crystal	symmetry	functional	remark	net magnetic moment μ [Bohr magnetons per atom]
Ti3WC4	P63mc, No. 186	r2SCAN	-	0.00
Sr7Ag24BeF48	Cm, No. 8	r2SCAN	the magnetic order is undecided	0.10